Compound  Space group  Case  Theory  Result
SrH2  Fm-3m, #225  -  DFT-PBEsol  calculated smallest valence-to-conduction band gap at the same k-point 2.594 eV
BN  F-43m, #216  +3% biaxial strain in (110), no Poisson relaxation  DFT-PBEsol  harmonic mean of the directional hole effective masses 0.541 m₀; strain energy 32.03 meV atom⁻¹; avg. in-plane stress (+ = tension) 27.71 GPa